DFT results

Al<sub>3</sub>O<sub>3</sub>N (amorphous), reaction Al-O + H2 → Al-H + H-O of one molecule with one Al-O bond, single site selected for low E<sub>TS</sub>, d(Al–O) = 1.74 Å, attacked Al bonded to 3 O + 1 N, leaving O to 3 Al, ∠Al–O–Al = 117° and 126° from this bond; PBE0-D3(BJ) on r²SCAN+rVV10 geometries (remark: a learned potential made the glass); computed zone-centre energy gap of the cell prior to the molecule's arrival: 5.61 eV; computed E<sub>g</sub> (supercell, Γ, pre-reaction complex): 5.70 eV
h-BN (P63/mmc), Si on B's site next to interstitial H, at the measured lattice, charge +1, spin 1/2, about Cs symmetry; PBEsol on HSE06 geometries (remark: this charge is never the stable one); net unpaired spin on all boron atoms combined: 0.11 electrons; net unpaired spin on all hydrogen atoms combined: 0.02 electrons; net unpaired spin on all nitrogen atoms combined: 0.32 electrons; net unpaired spin on all silicon atoms combined: 0.54 electrons